amorphous InGaZnO4 of low density (5.24 g/cm³), O atom (neighbours Ga at 1.75 Å (which has 4 O), Zn at 1.90 Å (4 O), In at 2.16 Å (4 O); 3.3 Å from the defect) at an O vacancy holding one H (charge -1; as H on metal; the missing O was bonded to 2 In and 2 Zn; nearest metals In at 1.7 Å, Zn at 1.8 Å, In at 2.1 Å, Zn at 2.3 Å and Ga at 3.4 Å)
functional: r2SCAN
remark: not checked against measurements; a learned potential made the glass; it may ionize in a larger cell; metals trap two of the electrons, and in HSE06 such forms are almost never as stable as charge +1; without the cell's charged background, about 0.2 eV higher per unit of positive charge; with the core hole its sign may differ
initial-state O 1s core-level binding energy shift relative to the O average in the defect-free film: -0.53 eV
O 1s binding energy shift in the initial-state approximation, relative to the same atom without the defect: -0.47 eV